Computed values

r²SCAN+D3(BJ) predicts that RbK₂ScCl₆ (R3̄) has a static relative permittivity of 5.6. PBEsol predicts that Be₂ZnCdS₄ (Pm) (on the lattice of Be2ZnCdSe4) has a static relative permittivity of 10.9. PBEsol predicts that CsKAuSb (Ama2) (remark: doubtful) has a static relative permittivity of 13.6. r²SCAN+D3(BJ)-ATM predicts that HfThCl₈ (I4̄m2) has a static relative permittivity of 13.1. r2SCAN predicts that coesite (SiO₂) (+2.4% biaxial strain in the (100) plane) has a static relative permittivity of 5.0. When unstrained SiO2 (amorphous) is measured, the static permittivity is 3.9 (298 K). PBEsol gives KLiPdCl₆ (P312) a static relative permittivity of 6.4. r2SCAN predicts that Cs₂AgAs (Cmcm) has a static relative permittivity of 11.6. PBEsol predicts that Ba2TiPtO6 (Fm-3m) (remark: doubtful) has a static relative permittivity of 36.3. PBEsol predicts that InGa₄P₅ (I4̄) has a static relative permittivity of 13.1. PBEsol predicts that Na2LiRhH6 (P-3m1) has a static relative permittivity of 6.9. r2SCAN gives Ca₄SeSF₄ (C2/m) a static relative permittivity of 9.0. r2SCAN predicts that KBiTeSe (R3m) has a static relative permittivity of 36.8.